compound & symmetry & theory & Cs 5p electron count per atom (filled states) & occupied Cs 5p band centre relative to E$_F$ [eV] & Ag 4d electron count per atom (filled states) & occupied Ag 4d band centre relative to E$_F$ [eV] & Sc 3d electron count per atom (filled states) & occupied Sc 3d band centre relative to E$_F$ [eV] \\
\hline
CsAgScTe3 & P21/m & r2SCAN+rVV10 & 6.0 & -8.51 & 9.8 & -4.08 & 1.7 & -1.74 \\